Computed values

r²SCAN run on Be-doped BP (F-43m, 6.7×10²⁰ cm⁻³, 1.56% of B sites substituted), periodic dopants in the neutral charge state, lattice vectors of the r2SCAN-relaxed undoped host, spin-orbit effects omitted (remark: not checked against measurements) finished: Fermi level depth below the valence band maximum (undoped host, rigid-band approximation, same hole concentration) = 0.229 eV, rigid-band density of states at the Fermi level of the undoped host at the same hole concentration = 4.5e+21 per eV per cm³
optB86b-vdW on r2SCAN geometries run on MoC in P-6m2, La on Mo's site (remark: not checked against measurements) finished: heat of solution of lanthanum (references: bulk La and bulk Mo) = 5.86 eV